DFT results

Q: What does HSE06-D3(BJ)//r²SCAN+rVV10 give for the reaction [C5H7O2]* + TiCl4 → Cl* + [C5H7O2]TiCl3 at a full inhibitor layer of acetylacetone (enol) (bound by Hacac + NH2* → C5H7O2* + NH3; 3.4 per nm²) on amorphous Si3N4 with 4.3×10¹⁴ cm⁻² NH2 and 4.3×10¹⁴ cm⁻² NH (1.16 nm² cell) (remark: not checked against measurements; a higher saddle may lie on the way; its edge-sharing tetrahedra may be unusually reactive; one patch of a glass that a learned potential made; the slab has a lower form)?
A: The transition-state energy (relative to the separated reactants) is 2.38 eV and the activation barrier (from the adsorbed state) is 3.46 eV.

Task: estimate the HSE06-D3(BJ)//r²SCAN+rVV10 result for the reaction O-H* + BCl3 → O-BCl2* + HCl (first ligand exchange) on α-cristobalite SiO2(101) surface with a single-silanol density of 4.9 nm⁻² (1.63 nm² cell) (remark: r2SCAN+rVV10 missed its lab check on barriers; a lower path may exist; other bonds change too).
Answer: transition-state energy (relative to the separated reactants) -0.35 eV and reverse barrier (from the adsorbed products) 0.76 eV

Task: estimate the r²SCAN+rVV10 result for the reaction AlMe3 → AlMe2* + Me* (AlMe3 = trimethylaluminium) at a full inhibitor layer of bis(dimethylamino)dimethylsilane (bound by SiMe2(NMe2)2 → SiC4H12N* + C2H6N*; 1.3 per nm²) on clean (110) surface of tungsten (1.48 nm² cell) (remark: not checked against measurements; the top may be a constrained point on the way into the layer).
Answer: transition-state energy (relative to the separated reactants) -0.11 eV

Q: What does optB88-vdW//r²SCAN+rVV10 give for the reaction Hf(OtBu)4 → Hf(OtBu)3* + OtBu* (Hf(OtBu)4 = tetrakis(tert-butoxo)hafnium) at a full inhibitor layer of butanethiol (bound by BuSH → C4H9S* + ½ H2; 5.7 per nm²), less one molecule per cell, on bare Ru(0001) (1.57 nm² cell) (remark: not checked against measurements; from a constrained structure, not a true saddle; the inhibitors move aside, over an unknown barrier)?
A: The transition-state energy (relative to the separated reactants) is 5.47 eV, the activation barrier (from the adsorbed state) is 6.62 eV and the shift of the transition-state energy by the inhibitor (inhibited less uninhibited surface, each at its best site) is 7.40 eV.

Q: What does optB88-vdW//r²SCAN+rVV10 give for the reaction GeH4 → GeH3* + H* on a-Al2O3 slab with 7.2 surface OH per nm² (1.11 nm² cell) (remark: r2SCAN+rVV10 missed its lab check on barriers; one patch of a glass that a learned potential made; the slab has a lower form)?
A: The transition-state energy (relative to the separated reactants) is 0.92 eV.